Computed values

theta-Al<sub>2</sub>O<sub>3</sub>, vacancy on the Al sublattice, charge +1, spin 1, on the Al site with 4 O at a mean 1.77 Å, about C1 symmetry, nucleus: Al with 5 O at 1.79 to 1.95 Å, part of the defect, 3.49 Å from the atom with the most spin
functional: r2SCAN on HSE06 geometries
remark: the state is in doubt
²⁷Al quadrupolar coupling constant: -8.52 MHz
Voronoi spin population of the atom: -0.002 electrons